Calculated properties

r2SCAN gives Hf₂Co₂Zn₃ intermetallic [#12] a field gradient Vzz (Hf) of 16.1 ×10²¹ V/m², a field gradient's asymmetry (Hf) of 0.11, a quadrupole coupling size (Hf) of 1312 MHz, a highest NQR line (Hf) of 281 MHz, a field gradient Vzz (Co) of 2.83 ×10²¹ V/m² and a field gradient's asymmetry (Co) of 0.12.
r2SCAN gives SrHf₂S₄ (strontium hafnium sulfide) [#63] a field gradient Vzz (Sr) of 4.89 ×10²¹ V/m², a field gradient's asymmetry (Sr) of 0.30, a quadrupole coupling size (Sr) of 36.1 MHz, a highest NQR line (Sr) of 5.97 MHz, a field gradient Vzz (Hf) of -8.04 ×10²¹ V/m² and a field gradient's asymmetry (Hf) of 0.78.